According to GGA-PBEsol, Li2BaCd2Ge2 [R-3m] (-1% uniaxial strain along [1-100]) has an average transverse strain of 0.256 %.
According to r²SCAN, Sn4SiGe3 [R3m] (+1.5% uniaxial strain along [0001]) has an average transverse strain of -0.307 %.
At the r²SCAN level, Mg2SiO4 [P-3m1] (-0.75% uniaxial strain along [1-100]) shows an average transverse strain of 0.195 %.
According to r2SCAN+D3(BJ), 1T-niobium disulphide [P-3m1] (+1% uniaxial strain along [11-20]) has an average transverse strain of -0.198 %.
At the r²SCAN level, tetragonal La8As4Sb3P [I4/mmm] (+3% uniaxial strain along [001]) shows an average transverse strain of -0.378 %.
At the r²SCAN level, Mo3Co4Ni5 [P4/mmm] (-0.75% uniaxial strain along [110]) shows an average transverse strain of 0.242 %.
According to GGA-PBEsol, trigonal Al5GaP6 [P31m] (-0.5% uniaxial strain along [11-20]) has an average transverse strain of 0.128 %.
At the r²SCAN level, rhombohedral Hg2Cd3SSe4 [R3m] (+1% uniaxial strain along [0001]) shows an average transverse strain of -0.314 %.
According to r²SCAN, hexagonal Au2Sr2PAs [P-6m2] (+2.4% uniaxial strain along [11-20]) has an average transverse strain of -0.620 %.
At the r²SCAN level, rhombohedral Al2Ga3N4P [R3m] (+2.4% uniaxial strain along [0001]) shows an average transverse strain of -0.442 %.
According to HSE, MgCN2 [R-3m] (-3% uniaxial strain along [0001]) has an average transverse strain of 1.017 %.
At the r²SCAN level, MgPb3S2SeTe [I4mm] (+1.6% uniaxial strain along [110]) shows an average transverse strain of -0.535 %.
According to HSE, CoSnO3 [R-3] (-3% uniaxial strain along [0001]) has an average transverse strain of 0.683 %.
According to r²SCAN, rhombohedral Pd3Rh2 [R-3m] (+0.8% uniaxial strain along [1-100]) has an average transverse strain of -0.260 %.
At the GGA-PBEsol level, trigonal AuAgCe2Si2 [P3m1] (-3% uniaxial strain along [1-100]) shows an average transverse strain of 1.323 %.
At the HSE level, 2H-strontium nickelate (+3% uniaxial strain along [1-100]) shows an average transverse strain of -0.539 %.
According to r²SCAN, rhombohedral Ti5Sc3N8 [R-3m] (-2% uniaxial strain along [1-100]) has an average transverse strain of 0.437 %.
At the r²SCAN level, tetragonal CuFeAg2P2O8 [P-4] (+1.5% uniaxial strain along [001]) shows an average transverse strain of -0.343 %.
According to r²SCAN, Ta2Si [I4/mcm] (+1.6% uniaxial strain along [110]) has an average transverse strain of -0.408 %.
At the r²SCAN level, trigonal AlIn5P5Sb [P3m1] (+2% uniaxial strain along [1-100]) shows an average transverse strain of -0.550 %.
According to HSE, tetragonal AlAgSiTe4 [I-4] (+1.6% uniaxial strain along [001]) has an average transverse strain of -0.599 %.
At the r²SCAN level, Zn4S2SeTe [P3m1] (+2% uniaxial strain along [0001]) shows an average transverse strain of -0.430 %.
At the r²SCAN level, tetragonal GaCd3In4Zr8 [I4/mmm] (-0.5% uniaxial strain along [001]) shows an average transverse strain of 0.189 %.
At the r²SCAN level, HfSiO4 [I41/amd] (+1.5% uniaxial strain along [110]) shows an average transverse strain of -0.535 %.
According to GGA-PBEsol, MgMnSi [P4/nmm] (+2.4% uniaxial strain along [001]) has an average transverse strain of -0.509 %.
According to GGA-PBEsol, Cr2NiAu [P4/mmm] (-1.2% uniaxial strain along [110]) has an average transverse strain of 0.246 %.
According to r²SCAN, tetragonal indium monotelluride (+1.6% uniaxial strain along [001]) has an average transverse strain of -0.414 %.
According to r²SCAN, trigonal Nb3TiCN3 [P3m1] (-2.4% uniaxial strain along [11-20]) has an average transverse strain of 0.711 %.
According to r²SCAN, rhombohedral Tl4CdP4Se [R3m] (+1.2% uniaxial strain along [1-100]) has an average transverse strain of -0.344 %.
According to HSE06+D3, Hf2Zr2S7Se [P3m1] (+2% uniaxial strain along [0001]) has an average transverse strain of -0.037 %.
At the HSE level, β-quartz silicon dioxide (+1.2% uniaxial strain along [0001]) shows an average transverse strain of -0.490 %.
According to HSE, tetragonal FeRb2F5 [P4/mmm] (+1.5% uniaxial strain along [001]) has an average transverse strain of -0.434 %.